TaCuGa2 (P4/mmm)
functional: PBEsol
remark: without LO-TO splitting
maximum zone-center phonon frequency (no LO-TO splitting): 243 cm^-1